Simulation summary

Within r²SCAN, LaRu2 (P63/mmc) is found to have a σ_abs/V for a small spherical nanoparticle in water at λ = 400–700 nm of 10 μm²/μm³ and a σ_abs/V for a small spherical nanoparticle in water at λ = 700–1350 nm of 3.1 μm²/μm³.
Within r²SCAN, Ca4Pd2Au3 (P-3m1) is found to have a σ_abs/V for a small spherical nanoparticle in water at λ = 400–700 nm of 33 μm²/μm³ and a σ_abs/V for a small spherical nanoparticle in water at λ = 700–1350 nm of 5.1 μm²/μm³.
La2MgPd3Al4 (P-4m2) was studied in r²SCAN, where its σ_abs/V for a small spherical nanoparticle in water at λ = 400–700 nm equals 27 μm²/μm³ and its σ_abs/V for a small spherical nanoparticle in water at λ = 700–1350 nm equals 5.7 μm²/μm³.
Y4CNS2 (P2/m) was studied in r²SCAN, where its σ_abs/V for a small spherical nanoparticle in water at λ = 400–700 nm equals 11 μm²/μm³ and its σ_abs/V for a small spherical nanoparticle in water at λ = 700–1350 nm equals 20 μm²/μm³.
Within r²SCAN, La2Ni5C3 (P4/mbm) is found to have a σ_abs/V for a small spherical nanoparticle in water at λ = 400–700 nm of 18 μm²/μm³ and a σ_abs/V for a small spherical nanoparticle in water at λ = 700–1350 nm of 6.3 μm²/μm³.
Within r²SCAN, Sc2Pd9Ag (P4/mmm) is found to have a σ_abs/V for a small spherical nanoparticle in water at λ = 400–700 nm of 13 μm²/μm³ and a σ_abs/V for a small spherical nanoparticle in water at λ = 700–1350 nm of 6.6 μm²/μm³.
Within r²SCAN, MoPt2GeSi2 (Pmc21) is found to have a σ_abs/V for a small spherical nanoparticle in water at λ = 400–700 nm of 8.9 μm²/μm³ and a σ_abs/V for a small spherical nanoparticle in water at λ = 700–1350 nm of 4.1 μm²/μm³.
Within r²SCAN, Pt4Cu3Ga2 (C2/m) is found to have a σ_abs/V for a small spherical nanoparticle in water at λ = 400–700 nm of 21 μm²/μm³ and a σ_abs/V for a small spherical nanoparticle in water at λ = 700–1350 nm of 4.9 μm²/μm³.
Within r²SCAN, Y2Pd4ZnSn3 (P-4m2) is found to have a σ_abs/V for a small spherical nanoparticle in water at λ = 400–700 nm of 26 μm²/μm³ and a σ_abs/V for a small spherical nanoparticle in water at λ = 700–1350 nm of 6.3 μm²/μm³.
SrRhAl5 (P4/mmm) was studied in r²SCAN, where its σ_abs/V for a small spherical nanoparticle in water at λ = 400–700 nm equals 16 μm²/μm³ and its σ_abs/V for a small spherical nanoparticle in water at λ = 700–1350 nm equals 5.6 μm²/μm³.
Within r²SCAN, Ca2Rh5Si4 (Fmmm) is found to have a σ_abs/V for a small spherical nanoparticle in water at λ = 400–700 nm of 22 μm²/μm³ and a σ_abs/V for a small spherical nanoparticle in water at λ = 700–1350 nm of 5.7 μm²/μm³.
Sr2Sc2Bi2As (I4/mmm) was studied in r2SCAN+rVV10, where its σ_abs/V for a small spherical nanoparticle in water at λ = 400–700 nm equals 13 μm²/μm³ and its σ_abs/V for a small spherical nanoparticle in water at λ = 700–1350 nm equals 5.4 μm²/μm³.
Within r²SCAN, Sr2TaIr4Ge3 (P-4m2) is found to have a σ_abs/V for a small spherical nanoparticle in water at λ = 400–700 nm of 14 μm²/μm³ and a σ_abs/V for a small spherical nanoparticle in water at λ = 700–1350 nm of 5.1 μm²/μm³.
Ca2InGa6 (P-3m1) was studied in r²SCAN, where its σ_abs/V for a small spherical nanoparticle in water at λ = 400–700 nm equals 11 μm²/μm³ and its σ_abs/V for a small spherical nanoparticle in water at λ = 700–1350 nm equals 3.1 μm²/μm³.
Within r²SCAN, LaYNi2 (Amm2) is found to have a σ_abs/V for a small spherical nanoparticle in water at λ = 400–700 nm of 16 μm²/μm³ and a σ_abs/V for a small spherical nanoparticle in water at λ = 700–1350 nm of 5.9 μm²/μm³.
Pd6SnB2 (C2/m) was studied in r²SCAN, where its σ_abs/V for a small spherical nanoparticle in water at λ = 400–700 nm equals 22 μm²/μm³ and its σ_abs/V for a small spherical nanoparticle in water at λ = 700–1350 nm equals 6.6 μm²/μm³.
Within r²SCAN, CaCu4Al2 (I4/mmm) is found to have a σ_abs/V for a small spherical nanoparticle in water at λ = 400–700 nm of 18 μm²/μm³ and a σ_abs/V for a small spherical nanoparticle in water at λ = 700–1350 nm of 4.5 μm²/μm³.
Ba2PtBi3 (Fmmm) was studied in r2SCAN+rVV10, where its σ_abs/V for a small spherical nanoparticle in water at λ = 400–700 nm equals 16 μm²/μm³ and its σ_abs/V for a small spherical nanoparticle in water at λ = 700–1350 nm equals 6.9 μm²/μm³.
Zr10RhSb5 (I422) was studied in r²SCAN, where its σ_abs/V for a small spherical nanoparticle in water at λ = 400–700 nm equals 17 μm²/μm³ and its σ_abs/V for a small spherical nanoparticle in water at λ = 700–1350 nm equals 5.3 μm²/μm³.
YMgAu2 (P4/mmm) was studied in r²SCAN, where its σ_abs/V for a small spherical nanoparticle in water at λ = 400–700 nm equals 32 μm²/μm³ and its σ_abs/V for a small spherical nanoparticle in water at λ = 700–1350 nm equals 3.4 μm²/μm³.
Within r²SCAN, Ca3Rh4In4 (I-43m) is found to have a σ_abs/V for a small spherical nanoparticle in water at λ = 400–700 nm of 25 μm²/μm³ and a σ_abs/V for a small spherical nanoparticle in water at λ = 700–1350 nm of 5.6 μm²/μm³.
Within r²SCAN, Sc3Au2Zn4 (C2/m) is found to have a σ_abs/V for a small spherical nanoparticle in water at λ = 400–700 nm of 22 μm²/μm³ and a σ_abs/V for a small spherical nanoparticle in water at λ = 700–1350 nm of 6.1 μm²/μm³.
Within r²SCAN, Ca2CuGa3 (Pmm2) is found to have a σ_abs/V for a small spherical nanoparticle in water at λ = 400–700 nm of 28 μm²/μm³ and a σ_abs/V for a small spherical nanoparticle in water at λ = 700–1350 nm of 4.6 μm²/μm³.
Within r²SCAN, Y3Cu4Ge4 (Immm) is found to have a σ_abs/V for a small spherical nanoparticle in water at λ = 400–700 nm of 17 μm²/μm³ and a σ_abs/V for a small spherical nanoparticle in water at λ = 700–1350 nm of 7.2 μm²/μm³.